{"compound": "N diffusion along the coincidence interface of W(001) with TiN(001)", "system": "commensurate 8:9 interface supercell, rotated 45°, TiN strained -0.2%/-0.2%", "method": "PBEsol", "remark": "the same calculation in r2SCAN missed its lab check; an idealized interface; metastable, as the host can rebuild around the defect", "energy of the substitutional N above the most stable state of N there [eV]": 1.09}
{"compound": "N diffusion in bulk fcc Au", "method": "RPBE", "remark": "the same calculation in r2SCAN missed its lab check", "energy of the substitutional N above the most stable state of N there [eV]": 0.25, "energy of the interstitial N above the most stable state of N there [eV]": 0.00}